Computed values

1. NaLaEuH6 (P3): r²SCAN calculated E_g^dir 0.40 eV
2. Ba2MgPoO6 (Fm-3m, No. 225): r²SCAN ρ 7.03 g/cm^3, formation energy with respect to competing phases -71 meV/atom, cohesive energy of the solid 4.79 eV/atom
3. rock-salt RbI (Fm-3m, No. 225): HSE ΔH_f -1.65 eV/atom; vs measured: formation enthalpy -79 kcal/mol (298 K)
4. Tl3Co4F13 (I4/mmm, No. 139): r²SCAN maximum atomic magnetic moment μ_max 2.86 μB, magnetization 0.00 T, E(lowest non-FM order) − E(FM) -99 meV per magnetic atom
5. V3SbTe3 (P63/m): the learned potential PET-OMATPES, at its own relaxed structure and not DFT's volume V after geometry optimisation with a machine-learned force field 26.74 A^3/atom, ML-potential energy of formation for structures optimised with the same potential -0.453 eV/atom, energy relative to competing phases from a machine-learning potential at its own optimized geometries 46 meV/atom
6. Cu2NiO3 (C2/m, No. 12): r2SCAN+U total magnetic moment per atom 0.00 μB/atom
7. V8N (P4_2/mnm, No. 136): r²SCAN ΔH_f -0.39 eV/atom
8. Ni3Mn4O8 (R-3m, No. 166): r2SCAN+U total magnetic moment per atom 0.40 μB/atom
9. BiIrSe (Pca2_1, No. 29): r2SCAN+rVV10 volume 21.1 A^3/atom
10. Li4O(SO4) (C2, No. 5): r2SCANh calculated E_g^dir 5.90 eV, ρ 2.21 g/cm^3, formation energy with respect to competing phases 88 meV/atom
11. LaTiOsO6 (P42/m), transition: Néel: r2SCAN fit to orders Weiss temperature θ from a fit to spin-configuration energies -1005 K, width of the magnon spectrum from mapping the energies of magnetic orders onto a spin model 137 meV, magnon speed from a fit to the energies of magnetic configurations 80.6 km s⁻¹
12. AlHSe (P2_12_12_1, No. 19): r2SCAN+rVV10 total magnetic moment per atom 0.00 μB/atom
13. KTaSiO5 (P-3m1, No. 164): r²SCAN ρ 4.73 g/cm^3, formation energy with respect to competing phases 39 meV/atom, cohesive energy of the solid 6.41 eV/atom
14. LiTcO4 (P2/c, No. 13): r²SCAN ρ 4.25 g/cm^3, formation energy with respect to competing phases 88 meV/atom, cohesive energy of the solid 4.90 eV/atom
15. Pr8Si4O17N2 (P1, No. 1): r²SCAN volume 14.6 A^3/atom
16. ordered CsGe0.5Si0.5 (P-42m, No. 111): HSE calculated E_g 0.72 eV
17. Cs3AuPb2Ge2 (Pmmn, No. 59): HSE calculated E_g 1.04 eV
18. BaTh2P2 (I4/mmm, No. 139): r²SCAN volume 32.1 A^3/atom
19. PdGa2S4 (P21/c): r2SCAN+rVV10 total magnetic moment per atom 0.00 μB/atom
20. RbGd2CuO5 (P4/mbm, No. 127): GGA-PBE volume 14.0 A^3/atom
21. SrSn2As2 (P-3m1, No. 164): HSE calculated E_g^dir 0.26 eV, ρ 5.32 g/cm^3, formation energy with respect to competing phases 36 meV/atom
22. MnPdF6 (Fm-3m): r2SCAN+U ρ 3.77 g/cm^3, formation energy with respect to competing phases 36 meV/atom
23. HfZr2O6 (P21/c): r²SCAN total magnetic moment per atom 0.00 μB/atom
24. TiO2-II: G0W0@r2SCAN, before the exciton calculated G₀W₀ quasiparticle gap (excitonic effects neglected) 4.21 eV